First-principles data

r2SCAN gives V2NiRh in P4/mmm (remark: metallic, and in good metals electrons carry most of the heat) a bulk over shear modulus of 2.58, a longitudinal sound speed of 6.44 km/s, a transverse sound speed of 3.26 km/s, a mean sound speed of 3.65 km/s, a Debye temperature of 469 K and a minimum lattice thermal conductivity of 1.3 W/(m K).
r2SCAN+rVV10 gives BaAl2Se2S2 in Cccm a bulk over shear modulus of 1.71, a longitudinal sound speed of 4.20 km/s, a transverse sound speed of 2.41 km/s, a mean sound speed of 2.67 km/s, a Debye temperature of 265 K and a minimum lattice thermal conductivity of 0.56 W/(m K).
r2SCAN predicts that Ba6Pt2AuN in R3 (remark: metallic, and in good metals electrons carry most of the heat) has a bulk over shear modulus of 2.84, a longitudinal sound speed of 2.59 km/s, a transverse sound speed of 1.27 km/s, a mean sound speed of 1.42 km/s, a Debye temperature of 128 K and a minimum lattice thermal conductivity of 0.26 W/(m K).
r2SCAN+U predicts that Cr2GeO4F2 in Pnma has a bulk over shear modulus of 1.66, a longitudinal sound speed of 6.88 km/s, a transverse sound speed of 3.98 km/s, a mean sound speed of 4.41 km/s, a Debye temperature of 591 K and a minimum lattice thermal conductivity of 1.7 W/(m K).
r2SCAN gives BaRhSn2Ge in I4mm (remark: metallic, and in good metals electrons carry most of the heat) a bulk over shear modulus of 2.18, a longitudinal sound speed of 3.92 km/s, a transverse sound speed of 2.09 km/s, a mean sound speed of 2.33 km/s, a Debye temperature of 239 K and a minimum lattice thermal conductivity of 0.53 W/(m K).
r2SCAN gives ordered BaZn2In1.5Al0.5 in P-4m2 (remark: metallic, and in good metals electrons carry most of the heat) a bulk over shear modulus of 1.94, a longitudinal sound speed of 3.64 km/s, a transverse sound speed of 2.01 km/s, a mean sound speed of 2.24 km/s, a Debye temperature of 229 K and a minimum lattice thermal conductivity of 0.50 W/(m K).
r2SCAN+rVV10 predicts that ordered Cd0.5Zn0.5Te in P-4m2 has a bulk over shear modulus of 2.61, a longitudinal sound speed of 3.52 km/s, a transverse sound speed of 1.77 km/s, a mean sound speed of 1.99 km/s, a Debye temperature of 188 K and a minimum lattice thermal conductivity of 0.40 W/(m K).
r2SCAN gives YAu2Al3 in C2/m (remark: metallic, and in good metals electrons carry most of the heat) a bulk over shear modulus of 2.34, a longitudinal sound speed of 4.62 km/s, a transverse sound speed of 2.41 km/s, a mean sound speed of 2.69 km/s, a Debye temperature of 301 K and a minimum lattice thermal conductivity of 0.74 W/(m K).